Calculated properties

Crystal  Theory  Remark  low-frequency dielectric constant
amorphous Ge24Te76  r2SCAN  a learned potential made the glass  26.520